DFT-r2SCAN run on monoclinic NiWB2 in Pm, No. 6 finished: density of states within about 0.4 eV of the Fermi level = 0.363 states/eV per atom, highest zone-centre vibration of the computed cell = 751.9 cm⁻¹, energy of mixing from WB and NiB in the Cmcm structure = 62.84 meV/atom
rVV10 run on tetragonal ordered V2Se0.75S0.25 in I4mm, No. 107 finished: density of states within about 0.4 eV of the Fermi level = 0.826 states/eV per atom, shear modulus (Hill average) = 39.38 GPa, Young's modulus (Hill average) = 100.9 GPa, highest zone-centre vibration of the computed cell = 351.6 cm⁻¹, energy of mixing from V2S and V2Se in the P4/nmm structure = -0.636 meV/atom, Poisson's ratio (Hill average) = 0.281
DFT-PBEsol run on TiNb2 in I4/mmm (remark: doubtful: it relaxed to a cell whose proportions differ from the given one's by over 8%) finished: density of states within about 0.4 eV of the Fermi level = 1.562 states/eV per atom
DFT-r2SCAN run on orthorhombic TaNb2Au6Pb3 in Cmmm, No. 65 finished: density of states within about 0.4 eV of the Fermi level = 0.572 states/eV per atom
HISS run on trigonal Pd9Al2Sn in P-3m1, No. 164 finished: density of states within about 0.4 eV of the Fermi level = 0.396 states/eV per atom, highest zone-centre vibration of the computed cell = 234.7 cm⁻¹
HISS run on monoclinic ordered Sn0.5Si2Ge0.5C2 in Cm, No. 8 finished: density of states within about 0.4 eV of the Fermi level = 0.049 states/eV per atom, energy of mixing from SnSi4Ge5 and SnSi4C5 in the Imm2 structure = 236.4 meV/atom
OFR2 run on rhombohedral Pt6SnPb5 in R32, No. 155, (0001) in-plane biaxial strain of -2.25% finished: density of states within about 0.4 eV of the Fermi level = 0.450 states/eV per atom, energy relative to the unstrained cell = 14.95 meV/atom, mean in-plane stress, positive in tension = -4.899 GPa
mBEEF run on orthorhombic ordered YNi4Sn0.5Ge0.5 in Immm, No. 71 finished: density of states within about 0.4 eV of the Fermi level = 0.688 states/eV per atom
PBEsol+SOC run on Fe2PbO4 in Fd-3m (remark: not the ground state) finished: density of states within about 0.4 eV of the Fermi level = 0.778 states/eV per atom, largest spin moment on one atom = 3.826 μB, largest orbital moment on one atom, in size = 0.038 μB
DFT-HSE06 run on tetragonal ScVSi in P4/nmm, No. 129 finished: density of states within about 0.4 eV of the Fermi level = 0.445 states/eV per atom, spin polarisation near the Fermi level = 27.15 %, largest spin moment on one atom = 0.255 μB
HSEsol run on monoclinic Cu3In2GaTe6 in Cm, No. 8 finished: density of states within about 0.4 eV of the Fermi level = 0.052 states/eV per atom, energy of mixing from CuGaTe2 and CuInTe2 in the R3m structure = -0.531 meV/atom
DFT-r2SCAN run on tetragonal LaRuCoB2 in I-4m2, No. 119 finished: density of states within about 0.4 eV of the Fermi level = 0.423 states/eV per atom
DFT-PBEsol run on Y6C3Se2S in C2/m, +1.5% biaxial strain in the (001) plane finished: density of states within about 0.4 eV of the Fermi level = 0.162 states/eV per atom, energy relative to the unstrained cell = 5.867 meV/atom, mean in-plane stress, positive in tension = 3.228 GPa
DFT-r2SCAN run on Sr2Ag6AlGa3 in P-6m2 (remark: doubtful) finished: density of states within about 0.4 eV of the Fermi level = 0.412 states/eV per atom
DFT (LDA) run on trigonal ordered ZrW0.5Mo1.5N3 in P312, No. 149 finished: density of states within about 0.4 eV of the Fermi level = 0.338 states/eV per atom
DFT-PBEsol run on tetragonal KTiF2Br2 in P4/mmm, No. 123 finished: density of states within about 0.4 eV of the Fermi level = 0.409 states/eV per atom, spin polarisation near the Fermi level = 96.35 %, highest zone-centre vibration of the computed cell = 466.9 cm⁻¹, largest spin moment on one atom = 0.748 μB
DFT-PBEsol run on hexagonal close-packed Os (remark: doubtful) finished: density of states within about 0.4 eV of the Fermi level = 0.569 states/eV per atom
DFT (LDA) run on trigonal AlIn5P6 in P-31m, No. 162 finished: density of states within about 0.4 eV of the Fermi level = 0.350 states/eV per atom
DFT-r2SCAN run on trigonal ordered Sn0.5Ge0.5C2 in P3m1, No. 156 finished: density of states within about 0.4 eV of the Fermi level = 0.163 states/eV per atom
DFT-PBEsol run on rhombohedral ZrW2N3 in R32, No. 155, using the TiW2N3 cell parameters finished: density of states within about 0.4 eV of the Fermi level = 0.310 states/eV per atom
DFT-HSE06 run on tetragonal Hf2Zr4Ni3Ru3 in I4/mmm, No. 139 finished: density of states within about 0.4 eV of the Fermi level = 0.584 states/eV per atom, highest zone-centre vibration of the computed cell = 220.7 cm⁻¹
DFT-r2SCAN run on monoclinic Sr2PdPtBi2 in Pc, No. 7 finished: density of states within about 0.4 eV of the Fermi level = 0.416 states/eV per atom
DFT-r2SCAN run on orthorhombic Lu2CuO4 in Cmce, No. 64, using the La2CuO4 cell parameters finished: density of states within about 0.4 eV of the Fermi level = 0.193 states/eV per atom
DFT-r2SCAN run on cubic CuPt3Cd8 in Pm-3m, No. 221 finished: density of states within about 0.4 eV of the Fermi level = 0.361 states/eV per atom, highest zone-centre vibration of the computed cell = 160.0 cm⁻¹, energy of mixing from PtCd2 and CuCd2 in the Fm-3m structure = 8.395 meV/atom